Computed values

DFT (r2SCAN) run on TiBeAs (I4/mmm) finished: ΔE_f = -0.51 eV per atom
DFT (r2SCAN) run on FeRh2Cu intermetallic (Fm-3m, #225) finished: ΔE_f = -0.09 eV per atom
DFT (r2SCAN) run on GdAg4Si2 (Cmmm) finished: ΔE_f = -0.27 eV per atom
r2SCANh run on thallium barium copper oxide (TlBa4Cu3O8) (I4/mmm, #139) finished: ΔE_f = -1.80 eV per atom
DFT (r2SCAN) run on Sm(OH)S·H2O (Cm, #8) finished: ΔE_f = -1.71 eV per atom
DFT (r2SCAN) run on manganese phosphide (MnP) (P4/nmm, #129) finished: ΔE_f = -0.28 eV per atom; vs measured: MnP (Pnma): formation enthalpy = -27 kcal/mol (298 K)
rVV10 run on beryllium telluride (BeTe2) (P-421m, #113) finished: ΔE_f = -0.13 eV per atom
DFT (r2SCAN) run on Na2S2O6 (P321) finished: ΔE_f = -1.72 eV per atom; vs measured: Na2S2O6 (phase not stated): formation enthalpy = -399.9 kcal/mol, or -1.734 eV/atom (298 K)
r2SCAN+rVV10 run on zircon lutetium orthovanadate finished: ΔE_f = -3.29 eV per atom
hybrid DFT (HSE06) run on BaAl2O7B2 (R32, #155) finished: ΔE_f = -2.96 eV per atom
DFT (r2SCAN) run on Rh2Ir2Pt2Al7 intermetallic (R-3m, #166) finished: ΔE_f = -1.09 eV per atom
r2SCAN+rVV10 run on LiRbSiP2 (Cccm, #66) finished: ΔE_f = -0.67 eV per atom
r2SCAN+U run on Mn2SbO6 (P42/mnm) finished: ΔE_f = -1.82 eV per atom
r2SCAN+rVV10 run on platinum zirconium sulfide (Pt2ZrS6) (P-31m, #162) finished: ΔE_f = -0.80 eV per atom
DFT (r2SCAN) run on samarium chromium selenide (SmCrSe3) (Pnma, #62) finished: ΔE_f = -1.51 eV per atom
DFT (PBE) run on cobalt(II) chloride (CoCl2) (P21/c, #14) finished: ΔE_f = -0.43 eV per atom; vs measured: CoCl2 (hexagonal, R-3m): formation enthalpy = -312.5 kJ/mol (298 K)
DFT (r2SCAN) run on tungsten rhenium carbide (WReC) (P63/mmc, #194) finished: ΔE_f = 0.16 eV per atom
DFT (PBE) run on Mg2SF2 (P-3m1, #164) finished: ΔE_f = -2.55 eV per atom
DFT (PBE) run on iron trisulfide (FeS3) (Pnnm, #58) finished: ΔE_f = -0.29 eV per atom
DFT (r2SCAN) run on Tl2PbHfSe4 (C2/c) finished: ΔE_f = -0.96 eV per atom
DFT (r2SCAN) run on norsethite-type barium manganese carbonate (R-3m, #166) finished: ΔE_f = -2.08 eV per atom
DFT (r2SCAN) run on TlNiCoSe2 (I-4m2) finished: ΔE_f = -0.29 eV per atom
DFT (r2SCAN) run on osmium iridium platinum silicide (OsIr2PtSi4) (Pm, #6), no spin finished: ΔE_f = -0.65 eV per atom
r2SCAN+rVV10 run on Cs3Zr2Cl9 (P63/mmc) finished: ΔE_f = -2.31 eV per atom